Simulation summary

B3LYP-D4/C-PCM predicts that the first intermediate in the aqueous cleavage of the Hf-O bond of Hf(OH)3-OSi(OH)3 (a cluster model of a silicate of Hf) by F⁻ (3 further explicit waters, etchant at 1 mol/L, a path on which the metal first binds the new group; at this point: with the bond whole and a new group other than water on the metal) has a Hf-O distance (bond to the leaving group) of 2.046 Å, a Hf-F distance (new bond) of 2.033 Å and an angle between the new bond and the bond to the leaving group of 171 degrees.
RPBE//rev-vdW-DF2 gives the reaction Ru(tmm)(CO)3* → Ru(tmm)(CO)2* + CO* on Ru(0001) precovered with 3.1 tmm per nm² (1.59 nm² cell, tmm: trimethylenemethane) (remark: getting through the layer probably has a higher barrier) an energy of the transition state relative to the gas-phase reactant of 4.02 eV.
rev-vdW-DF2//r²SCAN+rVV10 predicts that bis(ethylcyclopentadienyl)ruthenium adsorbed on a full inhibitor layer of (dimethylamino)trimethylsilane (bound by SiMe3(NMe2) → SiC5H14N* + ½ H2; 2.0 per nm²), less one molecule per cell, on Mo (110), bare (1.54 nm² periodic slab model) (remark: not checked against measurements) has a molecular adsorption energy (negative if bound) of -2.48 eV.
PBEsol on HSE06 geometries gives nitrogen replacing oxygen paired with a hydrogen interstitial (N_{O}–H_{i}) in bixbyite In2O3 (Ia-3, no. 206) (charge +1, spin 1/2, about C1 symmetry, nucleus: In with 5 O at 2.15 to 2.23 Å and 1 N at 2.19 Å, 2.19 Å from the atom with the most spin) (remark: this charge is never the stable one; the sign means little, as η is near 1) a quadrupole coupling eQVzz/h of ¹¹⁵In of 119 MHz.
ωB97M-V//r²SCAN+rVV10 predicts that SiHMe3 adsorbed on α-cristobalite SiO2(101) with 4.9 single silanols per nm² (molecular adsorbate, areal density 0.61 nm⁻²) (remark: the same calculation in r2SCAN+rVV10 missed its lab check) has an adsorption energy (negative if bound) of -0.43 eV.
r²SCAN+rVV10 gives the reaction H* + H* → H2(g) (recombinative desorption) at two top atoms that surface each other across a trough (Ge-H and Ge-H) on H-covered Si(110) (1.25 nm² cell) (remark: not checked against measurements) a reaction energy (to the separated products) of 1.74 eV, a reaction energy (to the adsorbed products, before desorption) of 1.72 eV and a desorption energy of the gaseous product of 0.02 eV.
r²SCAN+rVV10 gives a free-standing (001) film of 5 cation layers cut from β (C2/m) Ga2O3 (indexed on a 12.2 × 3.0 × 5.8 Å cell, bare) (remark: not checked against measurements; the k-mesh can miss a band edge) an ionisation energy (face with the higher vacuum level) of 7.10 eV, an ionisation energy (face with the lower vacuum level) of 6.95 eV, an electron affinity (face with the higher vacuum level) of 5.48 eV, an electron affinity (face with the lower vacuum level) of 5.33 eV and a calculated band gap (counting any surface states) of 1.62 eV.
one-shot HSE06 on r²SCAN+rVV10 orbitals and geometries gives an unsupported 5-cation-layer (011) slab cleaved from ferroelectric o-Hf0.5Zr0.5O2 (Pca21) (polar axis along c, alternating Hf and Zr planes, clean surfaces) (remark: not checked against measurements; it may have no barrier to the lower form; only metastable; the k-mesh can miss a band edge) an electron affinity (from the bulk band edge, polarization's positive face) of 0.57 eV and an electron affinity (from the bulk band edge, polarization's negative face) of 1.99 eV.
HSE06 on r²SCAN+rVV10 geometries gives 2H-WSe2 (P63/mmc) with a substitutional As_Se density of 6.7×10²⁰ cm⁻³ (2.08% of the Se sublattice) (bulk layered material, ordered neutral dopants, lattice constants fixed at pristine r2SCAN+rVV10 values, SOC neglected) (remark: this method missed its lab check) an optical effective mass (undoped host with as many holes in rigid bands) of 0.778 m_e and a unscreened plasma energy (undoped host with as many holes in rigid bands) of 1.09 eV.
optB88-vdW//rev-vdW-DF2 gives the reaction Ir(CH2CHCH2)3* → Ir(CH2CHCH2)2(CH2CHCH)* + H* on Si-terminated IrSi(011) (axes b < a < c) (remark: the same calculation in rev-vdW-DF2 missed its lab check) an activation barrier from the adsorbed reactant of 1.11 eV and an energy of the transition state relative to the gas-phase reactant of -1.29 eV.
hybrid DFT (HSE06) gives aluminum replacing hafnium paired with a missing oxygen atom (AlHf–VO) in monoclinic HfO2 (P2_1/c, no. 14) (charge +2, spin 1/2, on the O site with 3 Hf at a mean 2.08 Å, about C1 symmetry, nucleus: Hf with 7 O at 2.03 to 2.25 Å, 4.69 Å from the atom with the most spin) (remark: the isotropic part lacks core polarization) a principal ¹⁷⁷Hf hyperfine value (smallest in size) of 2.28 MHz, a principal ¹⁷⁷Hf hyperfine value (middle in size) of 2.30 MHz and a principal ¹⁷⁷Hf hyperfine value (largest in size) of 5.27 MHz.
r²SCAN+rVV10 gives a dangling bond of Si3≡Si• type near the Si(001)/Al2O3 interface (0.9 Å into the Si from interface 1, the upper (001) face of Si against Al2O3, total charge 0, reaction: Si• + H2 → Si-H + H) (remark: one path at one site in one model; the bonds that change differ from those named; the released atom ends up bonded, not free; the same calculation in HSE06 missed its lab check) a forward barrier of 0.95 eV, a reverse barrier of 1.53 eV and a reaction energy (final less initial state) of -0.59 eV.
a collision-limit estimate on ωB97M(2)//PBE0-D3(BJ) gives the gas-phase reaction InMe3(py) → InMe3 + pyridine (py: pyridine) (remark: not checked against measurements) a log10 of an upper bound on the high-pressure rate constant in s⁻¹ (200 °C) of 9.7, a log10 of an upper bound on the high-pressure rate constant in s⁻¹ (300 °C) of 11.1 and a log10 of an upper bound on the high-pressure rate constant in s⁻¹ (400 °C) of 12.1.
PBE0-D3(BJ)//ωB97X-D3(BJ) gives the post-reaction complex of the ligand exchange TiF4 + Al(C2H5)3 → Ti(C2H5)F3 + Al(C2H5)2F in the gas phase (in the singlet electronic state) (remark: not checked against measurements) an enthalpy at 298 K relative to the separated reactants of -135.7 kJ/mol.
DFT (r2SCAN) gives a Zn atom (bonded to 4 O; 2.80 Å from the defect) at an O vacancy (charge +2; the missing O was bonded to 3 In; nearest metals In at 2.2 Å, In at 2.3 Å, In at 2.4 Å, Zn at 2.8 Å and Ga at 3.4 Å) in a-InGaZnO4 model prepared by cooling at 3 K/ps (remark: such values missed their lab check; a learned potential made the glass; includes a lasting rearrangement of the glass) a quadrupole coupling C_Q of ⁶⁷Zn of 18.8 MHz and a field-gradient asymmetry η of 0.79.
ωB97X-D3(BJ) gives an intermediate of the gas-phase reaction RuO4 + Si(NH2)3 → RuO3 + Si(O)(NH2)3 (doublet, with both the old and the new bonds; second reactant: a molecular model of a K centre, which is a threefold Si with an unpaired electron; surface modeled: silicon nitride) a Ru-O distance (bond that the reaction breaks) of 1.83 Å, a Ru-O Mayer bond order (bond that the reaction breaks) of 0.90, a Si-O distance (bond that the reaction forms) of 1.70 Å and a Si-O Mayer bond order (bond that the reaction forms) of 0.90.
DD-PBE0 predicts that a doubly H-occupied O vacancy in amorphous indium zinc oxide (In/Zn = 1/2) (remark: a learned potential made the glass; not checked against measurements) has a standard deviation over sites of the reaction energy per H of filling the vacancy from H2 gas (charge 0 when empty and 0 when filled, Fermi level at the conduction band minimum) of 0.06 eV and a standard deviation over sites of the reaction energy per H of filling the vacancy from H2 gas (charge +2 when empty and 0 when filled, Fermi level at the conduction band minimum) of 0.60 eV.
hybrid DFT (HSE06) gives polar orthorhombic (Pca21) Hf0.5Zr0.5O2 with La on 6.25% of the cation sites, Ge on 3.12% of the cation sites and compensating vacancies on 1.56% of the O sites (stress-free, one quasi-random Zr15Hf14La2GeO63 cell, single domain, axis 1 the long one and 3 along the polarization as counted from fluorite) (remark: not checked against measurements) an elastic constant C44 of 80 GPa, an elastic constant C55 of 63 GPa and an elastic constant C66 of 101 GPa.
PBEsol (partly with r²SCAN force constants) + T-matrix and Boltzmann transport gives a sodium interstitial (Na_{i}) in Si (defect charge +1, concentration 1e20 cm⁻³, carrier-phonon scattering not included) (remark: the same calculation in r2SCAN missed its lab check on dopants that give free carriers) a mean phonon-defect scattering rate (1 THz) of 0.050 ns⁻¹, a mean phonon-defect scattering rate (1.5 THz) of 0.29 ns⁻¹, a mean phonon-defect scattering rate (2 THz) of 1.1 ns⁻¹, a mean phonon-defect scattering rate (3 THz) of 17 ns⁻¹, a mean phonon-defect scattering rate (4 THz) of 62 ns⁻¹ and a mean phonon-defect scattering rate (6 THz) of 140 ns⁻¹.
ωB97M-V//ωB97X-D3(BJ) predicts that the process SnClBr3(g) + e⁻ → SnBr3(g) + Cl⁺(g) + 2e⁻ (remark: not checked against measurements) has a thermochemical threshold energy at 0 K of 16.47 eV.
RPBE//rev-vdW-DF2 gives splitting of chemisorbed SiCl2OCH3 into adsorbed SiClOCH3 and a chlorine adatom on Si-terminated NbSi2(10-12) (remark: not checked against measurements) a reaction energy (each species adsorbed separately) of 0.08 eV.
ωB97M-V/SMD//B3LYP-D4 with no outer waters predicts that the aqueous conversion of C4H5O6⁻ (singlet, protonated at alcohol O ×2 and carboxyl O) to C4H5O6⁻ (singlet, closed by a hydrogen bond from an acidic OH to another of its oxygens, protonated at alcohol O ×2 and carboxyl O) (ligand, in any protonation state: L-tartrate) (remark: not checked against measurements) has a standard Gibbs energy change at 25 °C of -9.7 kJ/mol.
PBE0-D3(BJ)//ωB97X-D3(BJ) gives SiH2Br⁻ formation by electron attachment to gas-phase SiH3Br with loss of a neutral hydrogen atom (remark: not checked against measurements) a thermochemical threshold energy at 0 K of 1.76 eV.
RPBE ΔSCF on r²SCAN+rVV10 geometries predicts that a Si atom (bonded to 2 H and 2 N, and to Co of the surface) of intact adsorbed SiH2(NMe2)2 on clean Si-Co-Si trilayer-terminated CoSi2(111) (at a coverage of 0.91/nm²) (remark: its lab check passed, but had no case like this; partly dissociated, with a bond stretched by over 18%) has a core-level Si 2p3/2 binding energy (from the Fermi level, calibrated to one measured line) of 99.96 eV and a core-level Si 2p3/2 binding-energy shift (relative to the substrate's own line) of 0.46 eV.
RPBE on rescaled r²SCAN geometries gives a free-standing 0.95 nm thick (111) film of Ag (Fm-3m, no. 225) (at 300 K, for charge transport in the [10-1] direction in a slab of 4 atomic planes) (remark: not checked against measurements) a ballistic conductance per width of 11.2 G₀/nm, a ballistic conductance per cross-sectional area of 0.893 ×10¹⁵ S/m², a ratio to the bulk's ballistic conductance per area of 1.03 and a ratio to the bulk's conductivity (at the same constant relaxation time) of 1.00.
r²SCAN+rVV10 + transition-state theory with a kT/h prefactor predicts that a Si dangling bond (back-bonded to two Ge and one Si) near the HfO2/SiO2/Si0.75Ge0.25(001) interface with Si0.75Ge0.25 strained to Si (0.6 Å into the Si0.75Ge0.25 from interface 4, the lower (001) face of Si0.75Ge0.25 against SiO2, total charge 0, reaction: Si-F + H2O → Si-OH + HF) (remark: one path at one site in one model; not checked against measurements) has a log10 of the zero-point-corrected forward rate per second (at 125 °C) of -6.1, a log10 of the zero-point-corrected forward rate per second (at 400 °C) of 1.9, a log10 of the zero-point-corrected reverse rate per second (at 125 °C) of -3.1 and a log10 of the zero-point-corrected reverse rate per second (at 400 °C) of 3.7.
r²SCAN+rVV10 on rescaled r²SCAN geometries gives a fluorine interstitial (F_{i}) in TaN (P-62m, no. 189) (in equilibrium with F2 at 1 bar, compound phases excluded) (remark: not checked against measurements; beyond the dilute limit, so only a formal value) a log10 of the solubility in F atoms per host atom (100 °C) of 11.4, a log10 of the solubility in F atoms per host atom (400 °C) of 4.1 and a log10 of the solubility in F atoms per host atom (800 °C) of 0.7.
r²SCAN+rVV10 gives HCl/MgO(100) (8.5 molecules nm⁻² adsorbed on the clean surface) (in-plane supercell area: 1.41 nm2) (remark: a rebuilt layer, which a real surface needn't reach) a mean Bader charge before the modification (surface O bonded to 1 H of the added atoms) of -1.74 e, a mean Bader charge after the modification (surface O bonded to 1 H of the added atoms) of -1.49 e, a mean length of the intact back bonds to Mg before the modification (surface O bonded to 1 H of the added atoms) of 2.104 Å and a mean length of the intact back bonds to Mg after the modification (surface O bonded to 1 H of the added atoms) of 2.108 Å.
rev-vdW-DF2 gives Mo(NH2)Br* → Mo(NH2)* + Br* on the Mo/N-terminated β-Mo2N(001) surface a Mo-Br distance in the transition state (breaking bond) of 3.13 Å, a magnitude of the transition state's imaginary frequency (rigid slab) of 50 cm-1, a net Bader charge on the adsorbate in the transition state of -0.54 e and a zero-point correction to the forward barrier of -0.01 eV.
RPBE gives a missing aluminum atom (VAl) in Ni2Al3 (P-3m1, no. 164) (remark: the same calculation in r2SCAN missed its lab check on diffusion in compounds) a migration barrier (in the basal plane) of 0.62 eV, an activation energy of diffusion, formation plus migration (in the basal plane, stoichiometric crystal at 300 °C) of 3.21 eV, a migration barrier counted from the lowest metastable state on its path (in the basal plane) of 0.53 eV, a migration barrier (along c) of 0.91 eV and an activation energy of diffusion, formation plus migration (along c, stoichiometric crystal at 300 °C) of 3.50 eV.
harmonic transition-state theory on RPBE//rev-vdW-DF2 gives SiCl2I(ads) → SiCl2(ads) + I(ads) on TiSi(210) (Si termination, b < c < a setting) a log10 of the forward rate constant in s⁻¹ (200 °C) of 11.7, a log10 of the forward rate constant in s⁻¹ (300 °C) of 12.0, a log10 of the forward rate constant in s⁻¹ (400 °C) of 12.1 and a log10 of the backward rate constant in s⁻¹ (300 °C, per site at unit coverages) of 13.1.
ωB97X-D3(BJ) gives gaseous HfMeCl2 (name: dichloro(methyl)hafnium) a zero-point energy of 0.976 eV, a lowest harmonic wavenumber of 31 cm-1 and a highest harmonic wavenumber of 3115 cm-1.